compound & space group & system & functional & remark & relative lowering of the 300 K lattice thermal conductivity [%] & 1/κ_defective − 1/κ_pristine at room temperature [m K/kW] \\
\hline
4H-SiC & No. 186 & Ga(C), 4H phase, 1×10²⁰ defects/cm³ on C h sites, +1 charge state, spin moment 2 μ_B each, excluding scattering by free carriers, isotropic average & HSE06 (partly with r2SCAN force constants) + T-matrix and Boltzmann transport & the same calculation in r2SCAN missed its lab check on dopants that give free carriers; the defect's scattering is probably a little low; leaves out scattering by the defect's spin or reorientation; from a small supercell, whose images affect the defect strongly & 69 & 4.7 \\